Simulation summary

tetragonal HfAg (P4/nmm); PBEsol; elastic modulus C13: 111.5 GPa; elastic modulus C33: 172.5 GPa; elastic modulus C44: 85.33 GPa; Poisson's ratio (Voigt–Reuss–Hill average): 0.308; polycrystalline longitudinal elastic wave velocity vl: 4.085 km/s; shear sound speed (polycrystalline): 2.152 km/s